Simulation summary

crystal	space group	case	theory	remark	result
CaGeSeO₆(112̄0) slab	#149	4.9 Å film	LDA	doubtful: it includes the strain energy of another functional's geometry	surface energy per unit area 1.14 J/m²
BiSbSeTe₂	#160	freestanding sheet, 2 layers	rSCAN	doubtful	E_vac − E_CBM 4.36 eV
orthorhombic palladium monosilicide	-	Pd-site Pt (PtPd), 1 in 16	SevenNet-0 (machine-learned potential)	doubtful: it relaxed to a cell whose proportions differ from the given one's by over 8%	energy of substitution -0.20 eV
AuHS	#39	freestanding sheet, 2 layers	rVV10	-	E_vac − E_CBM 3.04 eV
ZrSi	C2/c	-	TPSS	-	DOS within ~0.4 eV of E_F 0.349 states/eV per atom
UBN(100) slab	#63	5.3 Å film	PBEsol+SOC	doubtful: it includes the strain energy of another functional's geometry	surface energy per unit area 2.79 J/m²
Ni₄Co₂Zr(101) slab	#139	3.7 Å film	BEEF-vdW	-	electron work function 5.14 eV
GaRbCs₂F₆	#225	-	PBEsol	-	theoretical largest eigenvalue gap in the neighborhood of the Fermi level 6.207 eV; theoretical electronic gap between occupied and empty levels 6.207 eV
SnPbLi₂S₂Se₂	#5	-	HSE06	-	theoretical largest eigenvalue gap in the neighborhood of the Fermi level 2.578 eV; theoretical electronic gap between occupied and empty levels 2.578 eV
Zr₃SSe₅	#157	freestanding sheet, 2 layers	HSEsol	-	theoretical lowest direct bandgap 1.892 eV
CuLa₃(110) slab	#123	7.7 Å film	HSE06	doubtful: it includes the strain energy of another functional's geometry	surface energy per unit area 0.73 J/m²
Pd₁₂Hf₂TiSc	#139	-	HSE06	-	theoretical E_gap 0.00 eV
PbSnO3	R-3c	(11-20) surface, 8.7 Å film	r2SCAN	-	surface energy per unit area 1.22 J/m²
WNb₂ZrN₄	#156	Nb-site Hf (HfNb) (site 1 of 2), 1 in 8	PET-OMat-S (machine-learned potential)	-	energy of substitution -1.43 eV
W₄NbS₁₀	#8	neutral S vacancy (VS) (site 6 of 10), 30-atom cell	GFN1-xTB (tight binding)	-	DOS within ~0.4 eV of E_F 0.309 states/eV per atom
AlCu₃	#194	-	HISS	-	DOS within ~0.4 eV of E_F 0.230 states/eV per atom
Ta3CrAl2C2	P3m1	neutral Ta-on-Cr antisite, 32-atom cell, from the pure elements	r2SCAN	-	E_form -0.97 eV
delafossite CuScO₂	#166	Cu-site Ta (TaCu), 1 in 7	MACE-MPA-0 (machine-learned potential)	-	energy of substitution 0.26 eV
CrMo₃Nb₄(110) slab	#123	4.5 Å film	PBEsol	-	surface energy per unit area 2.80 J/m²
Al₃In₂P₃As₂(010) slab	#8	8.1 Å film	SOGGA	doubtful: it includes the strain energy of another functional's geometry	surface energy per unit area 0.76 J/m²
Cu₃Au₈	#12	neutral Cu vacancy (VCu) (next to 12 Au), 33-atom cell, Cu-rich	vdW-DF3-opt1	doubtful: it includes the strain energy of another functional's geometry	E_form 0.60 eV
InSbO₂	#166	-	SCAN	doubtful	DOS within ~0.4 eV of E_F 0.161 states/eV per atom
RbMgCl3	P63/mmc	neutral Rb vacancy (site 2 of 2), 40-atom cell	MVS	doubtful: the moment doesn't fit the electron count, so bands are partly filled on this k-mesh	total magnetic moment per cell 0.875 Bohr magnetons; maximum site-projected spin moment 0.147 Bohr magnetons
RhNbAs₂	#62	Rh-site Au (AuRh), 1 in 8	WC	-	DOS within ~0.4 eV of E_F 0.408 states/eV per atom